First-principles data

When vacancy-mediated W diffusion in trigonal Ni2Al3 (space group P-3m1, #164) (on the Ni sublattice, in a pair with one Ni vacancy) is calculated with optB86b-vdW on r2SCAN geometries (remark: the same calculation in r2SCAN missed its lab check; an upper bound), the diffusion activation energy at constant vacancy concentration is 1.54 eV.
When the etch step (*N)2(*NH)SiF + HF(g) → (*N)2SiF2···*NH2 (HF adding across the Si-N back bond (to *NH); biaxially strained by +2%) on β-Si3N4(0001) with surface group densities of 6.0 nm⁻² for NH2 and 6.0 nm⁻² for NH (supercell cross-section 1.56 nm²) is calculated with HSE06-D3(BJ)//r2SCAN+rVV10 (remark: r2SCAN+rVV10 missed its lab check on barriers; a higher saddle may lie on the way), the forward barrier from the adsorbed state is 1.39 eV.
We ran DFT (r2SCAN) on an O atom (bonded to 1 In and 2 Ga; 3.60 Å from the defect) at interstitial H (charge +1; as a hydroxyl; nearest metals Zn at 2.4 Å, Ga at 2.6 Å, In at 2.7 Å, Ga at 2.9 Å and Ga at 3.3 Å) in amorphous InGaZnO_x (In/Ga/Zn molar ratio 1/4/1) (remark: not checked against measurements; a learned potential made the glass; without the cell's charged background, about 0.2 eV higher per unit of positive charge; with the core hole its sign may differ) and found that its O 1s XPS binding energy shift (initial-state approximation) referenced to the mean of all O sites in the defect-free film is -0.27 eV and its initial-state O 1s core-level binding energy shift relative to the same atom in the defect-free structure is 0.09 eV.
When the reaction Al(dmap)(CH3)2* → Al(CH3)2* + dmap* on Cu(111) (dmap: 1-dimethylamino-2-propoxide) is calculated with RPBE//rev-vdW-DF2 (remark: DFT didn't follow the whole path; the reactant is unbound in this method, so this means little), the barrier height from the adsorbed reactant to the transition state is 1.56 eV.
We ran optB88-vdW//rev-vdW-DF2 on the reaction (CH3)2NNH2* → N(CH3)2* + NH2* on Ru(0001) precovered with 1.3 dmpd per nm² (1.59 nm² cell, dmpd: 2,4-dimethylpentadienyl) (remark: the same calculation in rev-vdW-DF2 missed its lab check on clean surfaces' barriers; the clean surface's cell may differ in width) and found that its transition-state energy relative to that on the clean surface, both referenced to the gas phase is 0.39 eV.
When a Si dangling bond (backed by three Si, a centre of the Pb family) near the interface of SiO2 on fully strained Si0.75Ge0.25(110) (a_∥ = a_Si) (0.7 Å into the Si0.75Ge0.25 from interface 2, total charge 0, reaction: Si• + H2O → Si-OH + H) is calculated with hybrid DFT (HSE06) (remark: one path at one site in one model; the bonds that change differ from those named; the released atom ends up bonded, not free; the products have a lower arrangement; not checked against measurements), the reverse energy barrier is 0.60 eV.
When the In_Si–Ni_i pair in Si (charge 0, spin 1/2, about Cs symmetry, nucleus: Si with 1 Ni at 2.27 Å and 4 Si at 2.34 to 2.45 Å, 2.27 Å from the atom with the most spin) is calculated with PBEsol on HSE06 geometries (remark: the isotropic part lacks core polarization), the isotropic hyperfine interaction with the ²⁹Si nucleus is -5.21 MHz and the axial component b of the ²⁹Si hyperfine tensor (A∥ = a + 2b) is -7.12 MHz.
We ran rev-vdW-DF2 on NiCl2 adsorbed on Si-terminated NiSi2(111) precovered with 5.2 CH3 per nm² (1.15 nm² cell) (remark: an adsorbed state may be short-lived; it may split as it lands) and found that its net atoms-in-molecules (AIM) charge of the adsorbate is -1.11 e, its Δφ on adsorption is 0.55 eV and its top harmonic vibrational frequency of the adsorbed species is 287 1/cm.
We ran r2SCAN on HSE06 geometries on the point defect Pb_Hf in monoclinic HfO2 (space group P21/c, #14) (charge -1, spin 1/2, about C1 symmetry, nucleus: Hf with 7 O at 1.99 to 2.25 Å, 3.93 Å from the atom with the most spin) (remark: this charge is never the stable one; the isotropic part lacks core polarization) and found that its Hf-177 isotropic HFCC is 5.06 MHz and its axial part (A∥ − A_iso)/2 of the ¹⁷⁷Hf hyperfine tensor is 0.78 MHz.
When a Ga atom (bonded to 5 O at 1.85 to 2.29 Å) in amorphous Ga-Zn oxide (Ga:Zn = 1:5) (defect-free, quenched sample 6) is calculated with LAK on r2SCAN geometries (remark: such values missed their lab check; a learned potential made the glass), the quadrupole interaction constant C_Q of the ⁷¹Ga nucleus is -13.7 MHz.
When HI* → H* + I* on Co/Si-terminated CoSi2(110) is calculated with optB88-vdW//rev-vdW-DF2 (remark: not checked against measurements), the reaction energy with each species adsorbed separately is -1.17 eV.
When an O atom (bonded to 4 In at 2.16 to 2.26 Å) in amorphous-phase In2O3 (quenched sample no. 6, free of defects) is calculated with r2SCAN with semicore states (remark: such values missed their lab check; a learned potential made the glass), the ¹⁷O quadrupolar coupling constant C_Q is 0.92 MHz.